Computed values

| compound | space group | system | theory | remark | result |
|---|---|---|---|---|---|
| AgCu₅Sn₂ | #25 | Li_Ag, 1 out of 4 | DFT-r2SCAN | - | DOS within ~0.4 eV of EF 0.252 states/eV per atom |
| Li (metallic lithium) | #229 | Y_Li, 1 out of 54 | DFT-PBE | - | DOS within ~0.4 eV of EF 0.526 states/eV per atom |
| AgPt | P4/mmm | - | DFT-r2SCAN | doubtful | DOS within ~0.4 eV of EF 0.568 states/eV per atom |
| Pt₅CdAs | #123 | - | RPBE | doubtful: the average over energy may be far from the value at the Fermi level itself, and can even change the other way | DOS within ~0.4 eV of EF 0.426 states/eV per atom |
| Ru2GaAl | P4/mmm | neutral Ru vacancy, 32-atom cell | DFT-PBEsol | - | DOS within ~0.4 eV of EF 0.733 states/eV per atom |
| SiAl₂ | #139 | Ni_Al, 1 out of 18 | DFT (LDA) | - | DOS within ~0.4 eV of EF 0.404 states/eV per atom |
| Pt₃SSe₅ | #8 | - | rev-vdW-DF2 | - | DOS within ~0.4 eV of EF 0.265 states/eV per atom |
| delta-titanium dihydride | - | O_H, 1 out of 16 | vdW-DF2 | - | DOS within ~0.4 eV of EF 0.485 states/eV per atom |
| LaNiBN | #129 | B_Ni⁰, 32-atom simulation cell | AM05 | - | DOS within ~0.4 eV of EF 0.354 states/eV per atom |
| HfZr2N3 | P-3m1 | neutral N interstitial, 24-atom cell | DFT-PBE | - | DOS within ~0.4 eV of EF 0.261 states/eV per atom |
| Ge₂Si₃C₃Sn₂ | #156 | Al_Ge (4-fold site), 16.7% Al doping | LAK | - | DOS within ~0.4 eV of EF 0.073 states/eV per atom |
| CuAl₇ | #10 | Cu_Al⁰ (site 5 of 5), 32-atom simulation cell | DFT-r2SCAN | - | DOS within ~0.4 eV of EF 0.352 states/eV per atom |
| ThSiS | #139 | - | DFT-PBEsol | doubtful | DOS within ~0.4 eV of EF 0.219 states/eV per atom |
| ordered Sn₀.₂Ge₀.₂Si₀.₆ | #160 | Sb_Si (site 2 of 6), 1 out of 18 | rev-vdW-DF2 | - | DOS within ~0.4 eV of EF 0.135 states/eV per atom |
| AgCu₂ | #164 | In_Ag, 1 out of 9 | WC | doubtful | DOS within ~0.4 eV of EF 0.321 states/eV per atom |
| Ta3Nb2C5 | I4/mmm | B substituting for C (next to 4 Nb and 2 Ta), 20% B | WC | - | DOS within ~0.4 eV of EF 0.332 states/eV per atom |
| TiNb₃Al₂C₂ | #156 | Va_C⁰ (next to 3 Nb and 3 Ti), 32-atom simulation cell | DFT-PBE | - | DOS within ~0.4 eV of EF 0.479 states/eV per atom |
| B2 LuAu | - | Zr_Lu, 25% Zr doping | DFT-PBE | - | DOS within ~0.4 eV of EF 0.723 states/eV per atom |
| TiCoNiSi₆ | #156 | - | DFT-r2SCAN | - | DOS within ~0.4 eV of EF 0.258 states/eV per atom |
| L12 LaPd₃ | - | - | WC | doubtful | DOS within ~0.4 eV of EF 0.236 states/eV per atom |
| FeCo₈Se₈ | #225 | - | DFT-PBEsol | - | DOS within ~0.4 eV of EF 0.567 states/eV per atom |
| TiAlGa₂O₆ | #146 | - | DFT-PBEsol | - | DOS within ~0.4 eV of EF 0.344 states/eV per atom; spin polarization around the Fermi energy 94.17 %; max. atomic spin moment ms 0.636 μB; formation energy referenced to the R3 phases of TiAl₃O₆ and TiGa₃O₆ 4.629 meV/atom |
| ordered TiSi₀.₅Ge₀.₅ | #10 | Va_Si⁰, 24-atom simulation cell | DFT-PBEsol | - | DOS within ~0.4 eV of EF 0.749 states/eV per atom |
| Fe3O4 | I41/amd | Cu substituting for Fe (4-fold site), 1 in 12 | DFT-PBEsol | - | DOS within ~0.4 eV of EF 0.655 states/eV per atom; spin polarization around the Fermi energy -20.09 %; total spin moment per cell 20.35 μB; max. atomic spin moment ms 3.490 μB |